Computed values

compound & symmetry & case & theory & surface energy per unit area [J/m²] \\
\hline
Ho3Er2Se6 & C2/m & (10-1) surface & r2SCAN+rVV10 & 0.72 \\
MgZr3C2N2 & R-3m & (01-18) surface & r2SCAN & 1.43 \\
(121) orthorhombic MnFe$_2$B surface & Pnma & - & r2SCAN & 2.68 \\
(101) tetragonal tribarium silicate surface & I4/mcm & - & r2SCAN & 0.81 \\
BaAl4S7 & Pmn21 & (111) surface & r2SCAN & 0.57 \\
(010) orthorhombic Ti$_5$Ge$_4$ surface & Pnma & - & r2SCAN & 1.64 \\
(110) tetragonal ordered W$_{0.8}$Mo$_{0.2}$ surface & I4/mmm & - & r2SCAN & 3.42 \\
(1$\bar{1}$0) triclinic Zn$_9$In(CN$_2$)$_{10}$ surface & P1 & - & r2SCAN & 0.40 \\
(112) triclinic MgMoO$_3$ surface & P$\bar{1}$ & - & r2SCAN & 1.33 \\
(001) orthorhombic BeBi surface & Pmma & - & optB86b-vdW & 0.28 \\
(101) tetragonal CsK$_2$Ag$_2$H$_4$I$_4$F$_5$ surface & P$\bar{4}$2m & - & r2SCAN & 0.15 \\
ScAg3Hg2 & P21/m & (201) surface & r2SCAN & 0.88 \\